First-principles data

SnGeO₄ (Cmmm), neutral H in an interstitial position, 24-atom cell, μi = μi(pure element) by RPBE (remark: doubtful: it includes the strain energy of another functional's geometry) => defect formation enthalpy ΔHf 0.54 eV
Sn₂S₃Se (P3m1), neutral H in an interstitial position, 24-atom cell, μi = μi(pure element) by LDA => defect formation enthalpy ΔHf 0.26 eV
CoNiSi₄ (R3̄m), neutral antisite Ni on the Co sublattice, 24-atom cell, μi = μi(pure element) by PBEsol => defect formation enthalpy ΔHf 0.48 eV
PdCd₃ (Pm3̄m), neutral Cd vacancy defect, Pd-rich environment, 32 atoms per supercell by PET-OMat-S (machine-learned potential) => defect formation enthalpy ΔHf 0.30 eV
PdSeS (P2₁2₁2₁), neutral antisite Se on the S sublattice, 24-atom cell, μi = μi(pure element) by PBE (remark: doubtful: it includes the strain energy of another functional's geometry) => defect formation enthalpy ΔHf 0.24 eV
AlB2-type yttrium diboride (P6/mmm), neutral B vacancy defect, Y-rich chemical potentials, 36 atoms per supercell, biaxial ε∥ = -1% in (0001) by PET-OMat-S (machine-learned potential) => defect formation enthalpy ΔHf 1.50 eV
chalcopyrite lithium indium telluride, neutral In vacancy defect, 32-atom cell, μi = μi(pure element) by PBE => defect formation enthalpy ΔHf 3.75 eV
CsTlClI (P4mm), neutral Cs vacancy defect, 32-atom cell, μi = μi(pure element) by MACE-MPA-0 (machine-learned potential) => defect formation enthalpy ΔHf 2.94 eV